{"compound": "melt-quenched amorphous Ta19.8Hf3.9Si3.6Zr2.7O70", "method": "r2SCAN with HSE06's shift", "remark": "a learned potential made the glass", "calculated optical band gap (Tauc) [eV]": 4.78, "index of refraction at 633 nm": 2.053}
{"compound": "amorphous Hf40Y28Ta27La5 oxide", "method": "r2SCAN with HSE06's shift", "remark": "a learned potential made the glass", "calculated optical band gap (Tauc) [eV]": 5.03, "index of refraction at 633 nm": 2.080}
{"compound": "melt-quenched amorphous B24.5P7.1Al5.6O62.8", "method": "r2SCAN with HSE06's shift", "remark": "a learned potential made the glass", "calculated optical band gap (Tauc) [eV]": 7.59, "index of refraction at 633 nm": 1.488}
{"compound": "melt-quenched amorphous GeSiTeSe (atomic ratio Ge:Si:Te:Se = 11:5:63:21)", "method": "r2SCAN with HSE06's shift", "remark": "a learned potential made the glass; this method failed a lab check: Tauc gap, between like materials", "calculated optical band gap (Tauc) [eV]": 0.738}
{"compound": "melt-quenched amorphous Si18.8Y14.1Al3.3O63.8", "method": "r2SCAN with HSE06's shift", "remark": "a learned potential made the glass", "calculated optical band gap (Tauc) [eV]": 6.31, "index of refraction at 633 nm": 1.699}
{"compound": "melt-quenched amorphous Al28.2Si6.4Ba3.2Sr2O60.2", "method": "r2SCAN with HSE06's shift", "remark": "a learned potential made the glass", "calculated optical band gap (Tauc) [eV]": 5.75, "index of refraction at 633 nm": 1.642}
{"compound": "melt-quenched amorphous SnGeS (atomic ratio Sn:Ge:S = 14:32:54)", "method": "r2SCAN with HSE06's shift", "remark": "a learned potential made the glass; this method failed a lab check: Tauc gap, between like materials", "calculated optical band gap (Tauc) [eV]": 1.41}
{"compound": "melt-quenched amorphous Al27.7Si6.1Ti4.2O62", "method": "r2SCAN with HSE06's shift", "remark": "a learned potential made the glass", "calculated optical band gap (Tauc) [eV]": 4.51, "index of refraction at 633 nm": 1.714}
{"compound": "melt-quenched amorphous Sn27.6Al6.9O65.5", "method": "r2SCAN with HSE06's shift", "remark": "a learned potential made the glass", "calculated optical band gap (Tauc) [eV]": 2.48, "index of refraction at 633 nm": 2.021}
{"compound": "melt-quenched amorphous Hf26.5Al4.1Si3.4O66", "method": "r2SCAN with HSE06's shift", "remark": "a learned potential made the glass", "calculated optical band gap (Tauc) [eV]": 5.61, "index of refraction at 633 nm": 2.016}
{"compound": "melt-quenched amorphous Ti16.3Ge5Te12O66.7", "method": "r2SCAN with HSE06's shift", "remark": "a learned potential made the glass", "calculated optical band gap (Tauc) [eV]": 3.75, "index of refraction at 633 nm": 2.186}
{"compound": "melt-quenched amorphous Ti29.3Pb6O64.7", "method": "r2SCAN with HSE06's shift", "remark": "a learned potential made the glass", "calculated optical band gap (Tauc) [eV]": 3.82, "index of refraction at 633 nm": 2.410}
{"compound": "melt-quenched amorphous InSbTeSe (atomic ratio In:Sb:Te:Se = 17:26:30:27)", "method": "r2SCAN with HSE06's shift", "remark": "a learned potential made the glass; this method failed a lab check: Tauc gap, between like materials", "calculated optical band gap (Tauc) [eV]": 0.918}
{"compound": "melt-quenched amorphous Zn13.5Sn11.6In7.5W4.9O62.5", "method": "r2SCAN with HSE06's shift", "remark": "a learned potential made the glass", "calculated optical band gap (Tauc) [eV]": 3.02, "index of refraction at 633 nm": 2.062}
{"compound": "melt-quenched amorphous Si22.5Zn12.8Sr3.5O61.2", "method": "r2SCAN with HSE06's shift", "remark": "a learned potential made the glass", "calculated optical band gap (Tauc) [eV]": 4.89, "index of refraction at 633 nm": 1.619}
{"compound": "melt-quenched amorphous SiSe (atomic ratio Si:Se = 5:95)", "method": "r2SCAN with HSE06's shift", "remark": "a learned potential made the glass; this method failed a lab check: Tauc gap, between like materials", "calculated optical band gap (Tauc) [eV]": 1.47}